Calculated properties

[rev-vdW-DF2] pristine NiAl(110), ordered monolayer of the phosphonic acid C6H2F5O3P (R-PO(OH)2 → RPO3H* + ½ H2, R = pentafluorophenyl), molecular coverage 4.33 nm⁻², 2 per periodic cell (remark: this kind of calculation missed its lab check; such changes were mostly too negative): work function shift ΔΦ on coating = -0.43 eV
[optB88-vdW on rev-vdW-DF2 geometries] bare wurtzite ZnO(10-10), ordered monolayer of the alcohol C8H18O (R-OH → RO* + H*, R = octyl, H* on a surface anion), 3.98 molecules per nm², 2 per cell (remark: this kind of calculation missed its lab check; such changes were mostly too negative; protons moved, so the layer isn't quite the equation's product): WF shift vs. uncoated substrate (flat-band vacuum-level step) = -0.97 eV
[r²SCAN+rVV10 on rev-vdW-DF2 geometries] bare AlN(10-10), ordered monolayer of the thiol C11H22S (R-SH → RS* + H*, R = undec-10-enyl, H* on a surface anion), 4.32 molecules per nm², 2 per cell (remark: this kind of calculation missed its lab check; such changes were mostly too negative): WF shift vs. uncoated substrate (flat-band vacuum-level step) = -0.06 eV
[rev-vdW-DF2] bare CoSi2(111), ending in a Si-Co-Si trilayer, ordered monolayer of the carboxylic acid C9H18O2 (R-COOH → RCOO* + ½ H2, R = octyl), molecular coverage 5.47 nm⁻², 2 per periodic cell (remark: this kind of calculation missed its lab check; such changes were mostly too negative; includes a rearrangement of the surface): work function shift ΔΦ on coating = -3.06 eV
[rev-vdW-DF2] clean rhodium (111) surface, ordered monolayer of the phosphonic acid C6H7O3P (R-PO(OH)2 → RPO3* + H2, R = phenyl), molecular coverage 3.22 nm⁻², 1 per periodic cell (remark: this kind of calculation missed its lab check; such changes were mostly too negative): work function shift ΔΦ on coating = -1.14 eV
[BEEF-vdW on rev-vdW-DF2 geometries] OH-terminated 4H-SiC(0001), one OH per outermost Si atom, ordered monolayer of the aminosilane C15H35NOSi (O-H* + R-SiMe2(NMe2) → O-SiMe2R* + HNMe2, R = 11-hydroxyundecyl), molecular coverage 2.04 nm⁻², 1 per periodic cell (remark: this kind of calculation missed its lab check; on the hexagonally stacked one of this polytype's two terraces; such changes were mostly too negative; the uncoated slab has two close forms, which differ in work function; the reference surface relaxed to a lower form): WF shift vs. uncoated substrate (flat-band vacuum-level step) = 0.17 eV
[BEEF-vdW on rev-vdW-DF2 geometries] clean iridium (111) surface, ordered monolayer of the alcohol C10H5F17O (R-OH → RO* + ½ H2, R = 1H,1H,2H,2H-perfluorodecyl), molecular coverage 3.14 nm⁻², 2 per periodic cell (remark: this kind of calculation missed its lab check; such changes were mostly too negative): work function shift ΔΦ on coating = 0.16 eV
[rev-vdW-DF2] bare Ni(111), ordered monolayer of the thiol C6HF5S (R-SH → RS* + ½ H2, R = pentafluorophenyl), 3.21 molecules per nm², 2 per cell (remark: this kind of calculation missed its lab check; such changes were mostly too negative): work function shift ΔΦ on coating = -0.16 eV
[BEEF-vdW on rev-vdW-DF2 geometries] clean cobalt (0001) surface, ordered monolayer of the carboxylic acid C13H23F3O2 (R-COOH → RCOO* + ½ H2, R = 12,12,12-trifluorododecyl), molecular coverage 4.76 nm⁻², 1 per periodic cell (remark: this kind of calculation missed its lab check; such changes were mostly too negative): work function shift ΔΦ on coating = 0.20 eV
[optB88-vdW on rev-vdW-DF2 geometries] clean palladium (111) surface, ordered monolayer of the carboxylic acid C7H6O2 (R-COOH → RCOO* + ½ H2, R = phenyl), molecular coverage 4.36 nm⁻², 2 per periodic cell (remark: this kind of calculation missed its lab check; r2SCAN+rVV10's magnetism here may be an artefact; such changes were mostly too negative; noisy by about 0.05 eV): work function shift ΔΦ on coating = -1.52 eV
[rev-vdW-DF2] Al2O3(1-102) (α phase, clean surface), ordered monolayer of the carboxylic acid C11H5F17O2 (R-COOH → RCOO* + H*, R = 1H,1H,2H,2H-perfluorodecyl, H* on a surface anion), molecular coverage 2.74 nm⁻², 2 per periodic cell (remark: this kind of calculation missed its lab check; such changes were mostly too negative): WF shift vs. uncoated substrate (flat-band vacuum-level step) = -0.34 eV
[rev-vdW-DF2] pristine TiN(100), ordered monolayer of the phosphonic acid C11H26NO3P (R-PO(OH)2 → RPO3H* + ½ H2, R = 11-aminoundecyl), molecular coverage 3.2 nm⁻², 2 per periodic cell (remark: this kind of calculation missed its lab check; such changes were mostly too negative): work function shift ΔΦ on coating = -0.36 eV
[optB88-vdW on rev-vdW-DF2 geometries] bare GaN(10-10), ordered monolayer of the phosphonic acid C18H39O3P (R-PO(OH)2 → RPO3H* + H*, R = octadecyl, H* on a surface anion), 4.06 molecules per nm², 2 per cell (remark: this kind of calculation missed its lab check; such changes were mostly too negative; protons moved, so the layer isn't quite the equation's product): WF shift vs. uncoated substrate (flat-band vacuum-level step) = 0.28 eV
[BEEF-vdW on rev-vdW-DF2 geometries] pristine RuAl(110), ordered monolayer of the thiol C8H18S (R-SH → RS* + ½ H2, R = octyl), molecular coverage 5.32 nm⁻², 2 per periodic cell (remark: this kind of calculation missed its lab check; r2SCAN+rVV10's magnetism here may be an artefact; such changes were mostly too negative): work function shift ΔΦ on coating = -1.28 eV
[rev-vdW-DF2] clean copper (110) surface, ordered monolayer of the amine C6H7N (R-NH2 → RNH2*, R = phenyl), molecular coverage 3.72 nm⁻², 1 per periodic cell (remark: this kind of calculation missed its lab check; such changes were mostly too negative; a thicker slab binds a little more weakly): work function shift ΔΦ on coating = -1.60 eV
[r²SCAN+rVV10 on rev-vdW-DF2 geometries] bare MgO(100), ordered monolayer of the phosphonic acid C8H19O3P (R-PO(OH)2 → RPO3H* + H*, R = octyl, H* on a surface anion), 3.25 molecules per nm², 2 per cell (remark: this kind of calculation missed its lab check; such changes were mostly too negative): WF shift vs. uncoated substrate (flat-band vacuum-level step) = 1.08 eV
[BEEF-vdW on rev-vdW-DF2 geometries] clean aluminum (111) surface, ordered monolayer of the carboxylic acid C7H5F9O2 (R-COOH → RCOO* + ½ H2, R = 1H,1H,2H,2H-perfluorohexyl), molecular coverage 2.42 nm⁻², 1 per periodic cell (remark: this kind of calculation missed its lab check; such changes were mostly too negative; a thicker slab binds a little more weakly): work function shift ΔΦ on coating = -0.70 eV
[BEEF-vdW on rev-vdW-DF2 geometries] (111) face of Ge with one Ge–H bond per top-layer atom, ordered monolayer of the alkyne C8H6 (Ge-H* + R-C≡CH → Ge-CH=CHR*, R = phenyl), molecular coverage 3.61 nm⁻², 2 per periodic cell (remark: this kind of calculation missed its lab check; such changes were mostly too negative): WF shift vs. uncoated substrate (flat-band vacuum-level step) = -0.82 eV
[r²SCAN+rVV10 on rev-vdW-DF2 geometries] clean silver (111) surface, ordered monolayer of the amine C8H19N (R-NH2 → RNH2*, R = octyl), molecular coverage 4.63 nm⁻², 1 per periodic cell (remark: this kind of calculation missed its lab check; such changes were mostly too negative): work function shift ΔΦ on coating = -2.46 eV
[rev-vdW-DF2] bare β-Ga2O3(010), ordered monolayer of the phosphonic acid C4H11O3P (R-PO(OH)2 → RPO3H* + H*, R = butyl, H* on a surface anion), molecular coverage 2.91 nm⁻², 2 per periodic cell (remark: this kind of calculation missed its lab check; such changes were mostly too negative; protons moved, so the layer isn't quite the equation's product; includes a rearrangement of the surface): WF shift vs. uncoated substrate (flat-band vacuum-level step) = -0.94 eV
[r²SCAN+rVV10 on rev-vdW-DF2 geometries] bare Pt(111), ordered monolayer of the phosphonic acid C8H19O3P (R-PO(OH)2 → RPO3H* + ½ H2, R = octyl), 3.75 molecules per nm², 1 per cell (remark: this kind of calculation missed its lab check; such changes were mostly too negative): work function shift ΔΦ on coating = -1.76 eV
[BEEF-vdW on rev-vdW-DF2 geometries] clean tantalum (110) surface, ordered monolayer of the amine C8H19N (R-NH2 → RNH2*, R = octyl), molecular coverage 3.72 nm⁻², 2 per periodic cell (remark: this kind of calculation missed its lab check; such changes were mostly too negative): work function shift ΔΦ on coating = -2.54 eV
[r²SCAN+rVV10 on rev-vdW-DF2 geometries] clean tungsten (110) surface, ordered monolayer of the thiol C11H25NS (R-SH → RS* + ½ H2, R = 11-aminoundecyl), molecular coverage 4.04 nm⁻², 2 per periodic cell (remark: this kind of calculation missed its lab check; such changes were mostly too negative): work function shift ΔΦ on coating = -2.67 eV
[optB88-vdW on rev-vdW-DF2 geometries] bare β-Mo2N(001), ordered monolayer of the carboxylic acid C13H26O2 (R-COOH → RCOO* + ½ H2, R = dodecyl), molecular coverage 3.69 nm⁻², 2 per periodic cell (remark: this kind of calculation missed its lab check; r2SCAN+rVV10's magnetism here may be an artefact; such changes were mostly too negative; noisy by about 0.05 eV): work function shift ΔΦ on coating = -0.91 eV
[r²SCAN+rVV10 on rev-vdW-DF2 geometries] (001) face of bare monoclinic WO3, ordered monolayer of the carboxylic acid C12H22O2 (R-COOH → RCOO* + H*, R = undec-10-enyl, H* on a surface anion), molecular coverage 1.84 nm⁻², 1 per periodic cell (remark: this kind of calculation missed its lab check; such changes were mostly too negative; protons moved, so the layer isn't quite the equation's product): WF shift vs. uncoated substrate (flat-band vacuum-level step) = -1.28 eV
[BEEF-vdW on rev-vdW-DF2 geometries] Si(111), with one OH on each top Si atom, ordered monolayer of the aminosilane C16H37NSi (O-H* + R-SiMe2(NMe2) → O-SiMe2R* + HNMe2, R = dodecyl), 2.61 molecules per nm², 1 per cell (remark: this kind of calculation missed its lab check; such changes were mostly too negative): WF shift vs. uncoated substrate (flat-band vacuum-level step) = -0.22 eV
[BEEF-vdW on rev-vdW-DF2 geometries] bare tetragonal SrTiO3(001), SrO-ended, ordered monolayer of C6H6O (R-OH → RO* + H*, R = phenyl, H* on a surface anion), molecular coverage 3.3 nm⁻², 1 per periodic cell (remark: this kind of calculation missed its lab check; such changes were mostly too negative): WF shift vs. uncoated substrate (flat-band vacuum-level step) = 2.24 eV
[rev-vdW-DF2] (-111) face of bare monoclinic ZrO2, ordered monolayer of the sulfonic acid C6H6O3S (R-SO3H → RSO3* + H*, R = phenyl, H* on a surface anion), molecular coverage 2.25 nm⁻², 1 per periodic cell (remark: this kind of calculation missed its lab check; such changes were mostly too negative): WF shift vs. uncoated substrate (flat-band vacuum-level step) = -0.14 eV
[optB88-vdW on rev-vdW-DF2 geometries] bare rutile SnO2(110), ordered monolayer of the amine C18H39N (R-NH2 → RNH2*, R = octadecyl), 4.66 molecules per nm², 2 per cell (remark: this kind of calculation missed its lab check; sensitive to the slab's thickness; such changes were mostly too negative; not every molecule is bonded to the surface): WF shift vs. uncoated substrate (flat-band vacuum-level step) = -2.21 eV
[rev-vdW-DF2] clean titanium (0001) surface, ordered monolayer of the amine C6H7N (R-NH2 → RNH2*, R = phenyl), molecular coverage 3.85 nm⁻², 2 per periodic cell (remark: this kind of calculation missed its lab check; r2SCAN+rVV10's magnetism here may be an artefact; such changes were mostly too negative; not every molecule is bonded to the surface; a ring has leant over, and binds through its carbons; without spin, though the layer may be magnetic): work function shift ΔΦ on coating = -1.32 eV
[optB88-vdW on rev-vdW-DF2 geometries] clean gold (111) surface, ordered monolayer of the sulfonic acid C8H18O3S (R-SO3H → RSO3* + ½ H2, R = octyl), molecular coverage 3.92 nm⁻², 2 per periodic cell (remark: this kind of calculation missed its lab check; such changes were mostly too negative; noisy by about 0.05 eV; without the herringbone reconstruction): work function shift ΔΦ on coating = -0.19 eV
[optB88-vdW on rev-vdW-DF2 geometries] (0001) face of beta-Si3N4 covered with 6.0 OH and 6.0 NH per nm², ordered monolayer of the aminosilane C10H12F5NSi (O-H* + R-SiMe2(NMe2) → O-SiMe2R* + HNMe2, R = pentafluorophenyl), molecular coverage 2 nm⁻², 1 per periodic cell (remark: this kind of calculation missed its lab check; such changes were mostly too negative): WF shift vs. uncoated substrate (flat-band vacuum-level step) = -0.53 eV